Calculated properties

Calculations on ordered GeSe0.5S1.5 in P1 with DFT-PBEsol yield an average nearest-neighbor distance around S (CN = 2) of 2.235 Å.
With DFT-HSE06, we obtain for the W(Nb) defect in rhombohedral KNbO3 (x_W = 25%) a calculated maximum bandgap in the neighbourhood of the Fermi energy of 2.415 eV and a calculated E_gap (HOMO-LUMO) of 0.000 eV.
Calculations on W substituting for Ti in TiMoAl6 in P4/mmm (under -1.2% of biaxial strain in the (001) plane, 1 in 4) with DFT-PBE yield a density of states within about 0.4 eV of the Fermi energy of 0.342 states/eV per atom.
With DFT-PBEsol, we obtain for a (010)-oriented ordered Hf0.5Ti0.5Si2 surface in Amm2 (film 7.2 angstroms in thickness) a surface energy of 2.17 J/m^2.
With DFT-PBE, we obtain for Mg3S2Te in P31m an electron band mass of 0.25 mₑ.
Calculations on the Sb(Ru) defect in RuO2 in P42/mnm (1/8 substitution) with DFT-r2SCAN (remark: doubtful: it includes the strain energy of another functional's geometry) yield a substitutional energy of -0.96 eV.
With r2SCAN+D4, we obtain for Rb2O6IBr in R3m a static k value of 6.5.
With SCAN, we obtain for a neutral Se vacancy in MoSSe in P-3m1 (24-atom cell) a total spin moment per cell of 0.000 μB and a highest spin moment of any atom of 0.000 μB.